Al₈Ni₂PtIrRu₄ (Fmm2, #42) | PBEsol | DOS within ~0.4 eV of E_F 0.293 states/eV per atom